Within ωB97X-D3(BJ), the first-order saddle point on the gas-phase protolysis pathway from W(OH)Cl₅ + H₂O to W(OH)₂Cl₄ + HCl (on the singlet potential energy surface) is found to have a H-Cl distance (forming bond) of 1.43 Å and a H-Cl Mayer bond order (forming bond) of 0.66.
the first-order saddle point on the gas-phase protolysis pathway from Ta(CH₃)₃Cl₂ + N₂H₄ to Ta(NH₂NH)(CH₃)₃Cl + HCl (S = 0 pathway, step 2 of 2) was studied in ωB97X-D3(BJ), where its H-Cl distance (bond that the reaction forms) equals 1.47 Å and its H-Cl Mayer bond order (bond that the reaction forms) equals 0.67.
the saddle point of the gas-phase NbCl₅ + CH₃C(O)OH → Nb(CH₃C(O)O)Cl₄ + HCl protolysis step (on the singlet potential energy surface) was studied in ωB97X-D3(BJ), where its H-Cl distance (forming bond) equals 1.29 Å and its H-Cl Mayer bond order (forming bond) equals 0.94.
Within ωB97X-D3(BJ), the first-order saddle point on the gas-phase protolysis pathway from SiCl(NH₂)₃ + NH₃ to Si(NH₂)₄ + HCl (S = 0 pathway, step 1 of 2) is found to have a H-Cl distance (bond that the reaction forms) of 2.16 Å and a H-Cl Mayer bond order (bond that the reaction forms) of 0.14.
Within ωB97X-D3(BJ), the homogeneous gas-phase protolytic reaction between BCl₃ and CH₃C(O)OH producing BCl₂OC(CH₃)(O) and HCl is found to have a H-Cl distance (new bond in the second product) of 1.28 Å and a H-Cl Mayer bond order (new bond in the second product) of 0.99.
Within ωB97X-D3(BJ), the first-order saddle point on the gas-phase protolysis pathway from SnCl₄ + HBr to SnBrCl₃ + HCl (on the singlet potential energy surface) is found to have a H-Cl distance (forming bond) of 1.51 Å and a H-Cl Mayer bond order (forming bond) of 0.51.